Computed values

* TlHo₂As₃O₁₂ in Fddd, no. 70: r2SCAN+rVV10 atomic volume 12.8 Å^3/atom